First-principles data

Ni3InAl2, (110) slab, ca. 8 Å thick, in the ordered crystal's own setting, outermost Al sites occupied by Mg / PBEsol / density of electronic states g(E) within roughly 0.2 eV on either side of the Fermi level: 0.476 states/eV per atom
(100) BaMg2AgSi surface in I4mm, no. 107, film thickness 4.5 Å / r²SCAN / density of electronic states g(E) within roughly 0.2 eV on either side of the Fermi level: 0.473 states/eV per atom
NbPd in C2/m, (100) surface, 18.1 Å film / r²SCAN+SOC / density of electronic states g(E) within roughly 0.2 eV on either side of the Fermi level: 0.814 states/eV per atom
(001) Co5Ni2 surface in C2/m, no. 12, film thickness 5.4 Å / r²SCAN / density of electronic states g(E) within roughly 0.2 eV on either side of the Fermi level: 0.789 states/eV per atom / DOS spin polarization near EF: -63.78 % / largest local spin magnetic moment μ_spin: 2.164 μ_B
(111) Ca8Rh surface in Fm-3m, no. 225, film thickness 6.4 Å / r²SCAN (remark: doubtful) / density of electronic states g(E) within roughly 0.2 eV on either side of the Fermi level: 0.862 states/eV per atom
Pt2PdGe4 in R-3m, (11-20) surface, 4.0 Å film / PBEsol / density of electronic states g(E) within roughly 0.2 eV on either side of the Fermi level: 0.607 states/eV per atom
IrSnS4 in C2/m / r²SCAN+D3(BJ) / density of electronic states g(E) within roughly 0.2 eV on either side of the Fermi level: 0.729 states/eV per atom
Ni2AgCuAl6 in P3m1 / HSE06 / density of electronic states g(E) within roughly 0.2 eV on either side of the Fermi level: 0.155 states/eV per atom
(100) Ti3Ru4Al surface in I4/mmm, no. 139, film thickness 6.4 Å / r²SCAN+D3(BJ)-ATM / density of electronic states g(E) within roughly 0.2 eV on either side of the Fermi level: 0.718 states/eV per atom
(110) SrCaInN surface in Cmcm, no. 63, film thickness 10.6 Å / MS-PBEl / density of electronic states g(E) within roughly 0.2 eV on either side of the Fermi level: 0.335 states/eV per atom
LaAgCu in C2/m, (100) surface, 8.1 Å film / r²SCAN / density of electronic states g(E) within roughly 0.2 eV on either side of the Fermi level: 0.815 states/eV per atom
(100) HfZr2N surface in Cmc21, no. 36, film thickness 8.0 Å / PBEsol / density of electronic states g(E) within roughly 0.2 eV on either side of the Fermi level: 0.879 states/eV per atom
ZrTaC in C2/m, no. 12 / r²SCAN / density of electronic states g(E) within roughly 0.2 eV on either side of the Fermi level: 0.597 states/eV per atom
(311) RhSn2 surface in Fm-3m, no. 225, film thickness 11.4 Å / r²SCAN / density of electronic states g(E) within roughly 0.2 eV on either side of the Fermi level: 0.444 states/eV per atom
(100) RhSn4 surface in P4/nbm, no. 125, film thickness 12.6 Å / LDA / density of electronic states g(E) within roughly 0.2 eV on either side of the Fermi level: 0.521 states/eV per atom
PdHg in P213, no. 198 / BLYP / density of electronic states g(E) within roughly 0.2 eV on either side of the Fermi level: 0.387 states/eV per atom